First-principles data

formula & symmetry & system & theory & remark & highest zone-center phonon frequency [cm-1] \\
\hline
LuAuSn & F-43m & at 3 GPa & DFT (PBE) & without LO-TO splitting & 144 \\
InSbSTe$_2$ & - & 2D sheet, with the lattice vectors of BiSbSTe$_2$ & DFT (PBE) & without LO-TO splitting & 212 \\
Sb2Se2Te & - & sheet, -1.5% biaxial strain in its plane & DFT (r2SCAN) & without LO-TO splitting & 207 \\
tetragonal AlCu & P4/mmm, tetragonal & - & EAM (force field) & doubtful: it relaxed to a cell whose proportions differ from the given one's by over 8%; without LO-TO splitting & 319 \\